DFT-LDA gives orthorhombic AgAsS(001) (space group No. 62) (slab thickness = 11.8 Å) a vacuum work function of 4.95 eV.

SevenNet-l3i5 (machine-learned potential) gives orthorhombic ordered Mg0.2Zn0.8O(010) (space group No. 71) (slab thickness = 6.4 Å) a surface energy σ of 0.60 J m⁻².

HSE06+D3(BJ) gives a neutral Cu interstitial in Ga8Te3Se5 (space group Pm) (32-atom cell) a calculated widest DOS gap near the Fermi level EF of 1.134 eV and a calculated highest occupied to lowest unoccupied eigenvalue gap of 0.000 eV.

PET-MAD-S 1.6 (machine-learned potential) gives tetragonal TiNbSb (space group No. 107) (remark: without LO-TO splitting) an ω_max(Γ) of 248 cm-1.

r²SCAN gives trigonal CoAuCuSn3(10-10) (space group No. 164) (slab thickness = 3.5 Å) an avg. NN distance rNN of 2.562 angstrom, a film thickness t from the outermost nuclear positions of 2.529 angstrom and a minimum nearest-neighbour distance of 2.506 angstrom.

HSE predicts that the (10-11) surface of CoCu (space group R-3m) (8.5 Å film) (remark: doubtful: it includes the strain energy of another functional's geometry) has a surface energy σ of 1.57 J m⁻².

PET-OMAD-S (machine-learned potential) predicts that rhombohedral LaY2ScIn4 (space group No. 166) has a K0 of 59 GPa.

HSE predicts that tetragonal TaNb2CrN2 (space group No. 129) has a calculated VBM–CBM gap of 0.00 eV.

GGA-PBEsol gives Pb_Mg (next to 12 Mg) in hexagonal Mg14YMn (space group No. 187) (on 1 of 42 sublattice sites) an average DOS within approximately ±0.4 eV of the Fermi level of 0.575 states/eV per atom, an electron spin polarization in an energy window around EF of -16.75 %, a net spin magnetic moment per cell of 12.59 Bohr magnetons and a highest spin magnetic moment among all atomic sites of 4.003 Bohr magnetons.

r²SCAN gives orthorhombic Sc2SbSe(001) (space group No. 62) (slab thickness = 20.2 Å) an average DOS within approximately ±0.2 eV of the Fermi level of 0.715 states/eV per atom.

WC predicts that hexagonal scandium antimonide(11-20) (space group No. 194) (slab thickness = 8.2 Å) (remark: doubtful: it includes the strain energy of another functional's geometry) has a surface energy σ of 1.11 J m⁻².

DFT-LDA gives a neutral P vacancy in HfV2P (space group Cmcm) (24-atom cell, from the pure elements) (remark: doubtful: it includes the strain energy of another functional's geometry) a formation enthalpy of 5.89 eV.

DD-PBE0+SOC gives monoclinic mercury(II) cyanamide (space group No. 14) a calculated widest DOS gap near the Fermi level EF of 3.683 eV and a calculated highest occupied to lowest unoccupied eigenvalue gap of 3.683 eV.

GGA-PBEsol predicts that Ge_Al (next to 1 As and 3 P) in trigonal In2AlPAs2 (space group No. 156) (on 1 of 8 sublattice sites) (remark: doubtful: the moment doesn't fit the electron count, so bands are partly filled on this k-mesh) has a net spin magnetic moment per cell of 0.701 Bohr magnetons and a highest spin magnetic moment among all atomic sites of 0.107 Bohr magnetons.

HSE predicts that trigonal CoNiCu4(11-20) (space group No. 156) (slab thickness = 7.5 Å) has an average DOS within approximately ±0.2 eV of the Fermi level of 0.299 states/eV per atom, an electron spin polarization in an energy window around EF of -1.69 % and a highest spin magnetic moment among all atomic sites of 2.278 Bohr magnetons.

rMS-RPBEl predicts that the (100) surface of Ca2Pd2Ge (space group C2/c) (9.4 Å film) has a calculated VBM–CBM gap of 0.00 eV.